Calculated properties

Formula & Symmetry & Theory & Result \\
\hline
bismuth sulfoiodide (BiSI) & P2$_{1}$/m, monoclinic & r²SCAN+rVV10 & in-plane conduction-band effective mass 0.24 m₀; m*$_{DOS}$ (electrons) 0.41 m₀; N$_{c}$ at 300 K 6.7e+18 cm⁻³; CB1–CB2 separation 0.75 eV; hole effective mass m$_{p}$* 1.4 m₀; hole mass m$_{h}$ along the layers 1.5 m₀ \\
BaN$_{2}$H$_{6}$S$_{2}$ & P$\bar{1}$, triclinic & r²SCAN+rVV10 & in-plane conduction-band effective mass 0.41 m₀; m*$_{DOS}$ (electrons) 1.1 m₀; N$_{c}$ at 300 K 2.8e+19 cm⁻³; CB1–CB2 separation 0.10 eV; hole effective mass m$_{p}$* 1.6 m₀; hole mass m$_{h}$ along the layers 1.1 m₀ \\
Te$_{2}$SeO$_{7}$ & Pmn2$_{1}$, orthorhombic & r²SCAN+rVV10 & in-plane conduction-band effective mass 1.2 m₀; m*$_{DOS}$ (electrons) 2.8 m₀; N$_{c}$ at 300 K 1.2e+20 cm⁻³; CB1–CB2 separation 0.00 eV; hole effective mass m$_{p}$* 1.8 m₀; hole mass m$_{h}$ along the layers 1.4 m₀ \\
BiSb3Te6 & Cm & r²SCAN+rVV10 & in-plane conduction-band effective mass 0.14 m₀; m*$_{DOS}$ (electrons) 0.25 m₀; N$_{c}$ at 300 K 3.1e+18 cm⁻³; CB1–CB2 separation 0.11 eV; hole effective mass m$_{p}$* 0.15 m₀; hole mass m$_{h}$ along the layers 0.12 m₀ \\
kaolinite Al$_{2}$Si$_{2}$O$_{9}$H$_{4}$ & - & r²SCAN+rVV10 & in-plane conduction-band effective mass 0.49 m₀; m*$_{DOS}$ (electrons) 0.49 m₀; N$_{c}$ at 300 K 8.5e+18 cm⁻³; CB1–CB2 separation 2.81 eV; hole effective mass m$_{p}$* 5.6 m₀; hole mass m$_{h}$ along the layers 3.7 m₀ \\
TlBrF & Pm, monoclinic & r²SCAN+rVV10 & in-plane conduction-band effective mass 0.78 m₀; m*$_{DOS}$ (electrons) 1.4 m₀; N$_{c}$ at 300 K 4.1e+19 cm⁻³; CB1–CB2 separation 2.92 eV; hole effective mass m$_{p}$* 1.0 m₀; hole mass m$_{h}$ along the layers 2.8 m₀ \\
beta-platinum(II) iodide & P2$_{1}$/c, monoclinic & r²SCAN+rVV10 & in-plane conduction-band effective mass 0.67 m₀; m*$_{DOS}$ (electrons) 3.0 m₀; N$_{c}$ at 300 K 1.3e+20 cm⁻³; CB1–CB2 separation 0.00 eV; hole effective mass m$_{p}$* 2.1 m₀; hole mass m$_{h}$ along the layers 2.2 m₀ \\
C$_{4}$H$_{14}$Cl$_{2}$NO$_{8}$Sm & P2$_{1}$, monoclinic & r²SCAN+rVV10 & in-plane conduction-band effective mass 2.1 m₀; m*$_{DOS}$ (electrons) 2.5 m₀; N$_{c}$ at 300 K 9.9e+19 cm⁻³; CB1–CB2 separation 0.21 eV; hole effective mass m$_{p}$* 9.1 m₀; hole mass m$_{h}$ along the layers 6.7 m₀ \\
C$_{12}$H$_{12}$O$_{6}$P$_{2}$Pb & C2/c, monoclinic & r²SCAN+rVV10 & in-plane conduction-band effective mass 6.3 m₀; m*$_{DOS}$ (electrons) 9.4 m₀; N$_{c}$ at 300 K 7.3e+20 cm⁻³; CB1–CB2 separation 0.00 eV; hole effective mass m$_{p}$* 7.6 m₀; hole mass m$_{h}$ along the layers 5.8 m₀ \\
silicon disulfide (SiS$_{2}$) & P2$_{1}$/c, monoclinic & r²SCAN+rVV10 & in-plane conduction-band effective mass 0.63 m₀; m*$_{DOS}$ (electrons) 0.61 m₀; N$_{c}$ at 300 K 1.2e+19 cm⁻³; CB1–CB2 separation 0.81 eV; hole effective mass m$_{p}$* 2.1 m₀; hole mass m$_{h}$ along the layers 1.6 m₀ \\
AgHI & C2/m, monoclinic & r²SCAN+rVV10 & in-plane conduction-band effective mass 0.46 m₀; m*$_{DOS}$ (electrons) 0.73 m₀; N$_{c}$ at 300 K 1.6e+19 cm⁻³; CB1–CB2 separation 1.21 eV; hole effective mass m$_{p}$* 2.4 m₀; hole mass m$_{h}$ along the layers 1.6 m₀ \\
MnMgI$_{4}$ & C2/m, monoclinic & r²SCAN+U+rVV10 & in-plane conduction-band effective mass 0.99 m₀; m*$_{DOS}$ (electrons) 4.0 m₀; N$_{c}$ at 300 K 2e+20 cm⁻³; spacing of the two lowest conduction bands in the spin channel of the CBM 0.39 eV; hole effective mass m$_{p}$* 1.1 m₀; hole mass m$_{h}$ along the layers 0.77 m₀ \\
LuTeAt & Pmmn, orthorhombic & r²SCAN+rVV10 & in-plane conduction-band effective mass 0.51 m₀; m*$_{DOS}$ (electrons) 1.4 m₀; N$_{c}$ at 300 K 4.4e+19 cm⁻³; CB1–CB2 separation 0.00 eV; hole effective mass m$_{p}$* 0.43 m₀; hole mass m$_{h}$ along the layers 0.30 m₀ \\
LiHBrCl & Cm, monoclinic & r²SCAN+rVV10 & in-plane conduction-band effective mass 0.56 m₀; m*$_{DOS}$ (electrons) 0.47 m₀; N$_{c}$ at 300 K 8.2e+18 cm⁻³; CB1–CB2 separation 1.84 eV; hole effective mass m$_{p}$* 1.9 m₀; hole mass m$_{h}$ along the layers 1.4 m₀ \\
PuAgBr$_{6}$ & C2/m, monoclinic & r²SCAN+rVV10 & in-plane conduction-band effective mass 6.1 m₀; m*$_{DOS}$ (electrons) 8.7 m₀; N$_{c}$ at 300 K 6.4e+20 cm⁻³; spacing of the two lowest conduction bands in the spin channel of the CBM 0.00 eV; hole effective mass m$_{p}$* 2.1 m₀; hole mass m$_{h}$ along the layers 1.4 m₀ \\
MgAsS3 & C2/m & r²SCAN+rVV10 & in-plane conduction-band effective mass 0.46 m₀; m*$_{DOS}$ (electrons) 1.9 m₀; N$_{c}$ at 300 K 6.6e+19 cm⁻³; CB1–CB2 separation 0.10 eV; hole effective mass m$_{p}$* 1.7 m₀; hole mass m$_{h}$ along the layers 1.4 m₀ \\
Ta$_{2}$FeF$_{12}$ & P$\bar{1}$, triclinic & r²SCAN+U+rVV10 & in-plane conduction-band effective mass 14 m₀; m*$_{DOS}$ (electrons) 7.8 m₀; N$_{c}$ at 300 K 5.4e+20 cm⁻³; spacing of the two lowest conduction bands in the spin channel of the CBM 0.01 eV; energy separation to the opposite-spin conduction band minimum 0.11 eV; hole effective mass m$_{p}$* 44 m₀ \\
C$_{10}$H$_{6}$N$_{4}$O$_{5}$Zn & P$\bar{1}$, triclinic & r²SCAN+rVV10 & in-plane conduction-band effective mass 21 m₀; m*$_{DOS}$ (electrons) 12 m₀; N$_{c}$ at 300 K 1.1e+21 cm⁻³; CB1–CB2 separation 0.08 eV; hole effective mass m$_{p}$* 8.5 m₀; hole mass m$_{h}$ along the layers 7.5 m₀ \\
CrNaBr$_{4}$ & C2/m, monoclinic & r²SCAN+U+rVV10 & in-plane conduction-band effective mass 1.6 m₀; m*$_{DOS}$ (electrons) 4.0 m₀; N$_{c}$ at 300 K 2e+20 cm⁻³; spacing of the two lowest conduction bands in the spin channel of the CBM 0.38 eV; energy separation to the opposite-spin conduction band minimum 1.32 eV; hole effective mass m$_{p}$* 1.8 m₀ \\
SrXe$_{3}$F$_{18}$P$_{2}$ & C2/m, monoclinic & r²SCAN+rVV10 & in-plane conduction-band effective mass 3.5 m₀; m*$_{DOS}$ (electrons) 2.9 m₀; N$_{c}$ at 300 K 1.2e+20 cm⁻³; CB1–CB2 separation 0.16 eV; hole mass m$_{h}$ along the layers 48 m₀; m$_{dh}$* 21 m₀ \\
magnesium bromide chloride (MgBrCl) & C2/m, monoclinic & r²SCAN+rVV10 & in-plane conduction-band effective mass 0.32 m₀; m*$_{DOS}$ (electrons) 0.34 m₀; N$_{c}$ at 300 K 4.9e+18 cm⁻³; CB1–CB2 separation 0.88 eV; hole effective mass m$_{p}$* 1.6 m₀; hole mass m$_{h}$ along the layers 1.4 m₀ \\
C$_{10}$H$_{6}$AgNO$_{2}$ & C2/c, monoclinic & r²SCAN+rVV10 & in-plane conduction-band effective mass 4.5 m₀; m*$_{DOS}$ (electrons) 4.2 m₀; N$_{c}$ at 300 K 2.1e+20 cm⁻³; CB1–CB2 separation 0.00 eV; hole effective mass m$_{p}$* 36 m₀; hole mass m$_{h}$ along the layers 27 m₀ \\
C3H14FGe2InN2O7 & P-1 & r²SCAN+rVV10 & in-plane conduction-band effective mass 0.54 m₀; m*$_{DOS}$ (electrons) 0.73 m₀; N$_{c}$ at 300 K 1.6e+19 cm⁻³; CB1–CB2 separation 1.74 eV; hole effective mass m$_{p}$* 20 m₀; hole mass m$_{h}$ along the layers 23 m₀ \\
C12H14AgN3O3S & Pc & r²SCAN+rVV10 & in-plane conduction-band effective mass 2.8 m₀; m*$_{DOS}$ (electrons) 5.9 m₀; N$_{c}$ at 300 K 3.6e+20 cm⁻³; CB1–CB2 separation 0.07 eV; hole effective mass m$_{p}$* 4.8 m₀; hole mass m$_{h}$ along the layers 3.2 m₀ \\
Bi$_{3}$LaO$_{4}$I$_{4}$ & Amm2, orthorhombic & r²SCAN+rVV10 & in-plane conduction-band effective mass 0.22 m₀; m*$_{DOS}$ (electrons) 0.32 m₀; N$_{c}$ at 300 K 4.6e+18 cm⁻³; CB1–CB2 separation 1.50 eV; hole effective mass m$_{p}$* 0.89 m₀; hole mass m$_{h}$ along the layers 0.59 m₀ \\
AgB$_{4}$O$_{6}$F & C2, monoclinic & DFT-r2SCAN & in-plane conduction-band effective mass 0.71 m₀; m*$_{DOS}$ (electrons) 0.69 m₀; N$_{c}$ at 300 K 1.5e+19 cm⁻³; CB1–CB2 separation 1.62 eV; hole effective mass m$_{p}$* 16 m₀; hole mass m$_{h}$ along the layers 11 m₀ \\
CuTc2O8 & P-1 & r²SCAN+rVV10 & in-plane conduction-band effective mass 8.3 m₀; m*$_{DOS}$ (electrons) 19 m₀; N$_{c}$ at 300 K 2.1e+21 cm⁻³; spacing of the two lowest conduction bands in the spin channel of the CBM 1.20 eV; hole effective mass m$_{p}$* 14 m₀; hole mass m$_{h}$ along the layers 14 m₀ \\
C4H6CuO6 & P21/c & r²SCAN+rVV10 & in-plane conduction-band effective mass 18 m₀; m*$_{DOS}$ (electrons) 7.2 m₀; N$_{c}$ at 300 K 4.8e+20 cm⁻³; spacing of the two lowest conduction bands in the spin channel of the CBM 0.00 eV; energy separation to the opposite-spin conduction band minimum 2.86 eV; hole effective mass m$_{p}$* 14 m₀ \\
Tl$_{2}$SrSe$_{2}$O$_{6}$ & C2/m, monoclinic & r²SCAN+rVV10 & in-plane conduction-band effective mass 0.57 m₀; m*$_{DOS}$ (electrons) 0.72 m₀; N$_{c}$ at 300 K 1.5e+19 cm⁻³; CB1–CB2 separation 1.12 eV; hole effective mass m$_{p}$* 1.5 m₀; hole mass m$_{h}$ along the layers 2.8 m₀ \\
AuSeO3 & P-1 & r²SCAN+rVV10 & in-plane conduction-band effective mass 2.2 m₀; m*$_{DOS}$ (electrons) 3.6 m₀; N$_{c}$ at 300 K 1.7e+20 cm⁻³; CB1–CB2 separation 2.21 eV; hole effective mass m$_{p}$* 2.5 m₀; hole mass m$_{h}$ along the layers 4.5 m₀ \\
CH3NH3SnBr3 & Pm & r²SCAN+rVV10 & in-plane conduction-band effective mass 0.29 m₀; m*$_{DOS}$ (electrons) 0.56 m₀; N$_{c}$ at 300 K 1.1e+19 cm⁻³; CB1–CB2 separation 0.02 eV; hole effective mass m$_{p}$* 0.12 m₀; hole mass m$_{h}$ along the layers 0.11 m₀ \\
hafnium dichloride (HfCl$_{2}$) & P2$_{1}$/m, monoclinic & r²SCAN+rVV10 & in-plane conduction-band effective mass 0.42 m₀; m*$_{DOS}$ (electrons) 2.7 m₀; N$_{c}$ at 300 K 1.1e+20 cm⁻³; CB1–CB2 separation 0.02 eV; hole effective mass m$_{p}$* 1.1 m₀; hole mass m$_{h}$ along the layers 0.92 m₀ \\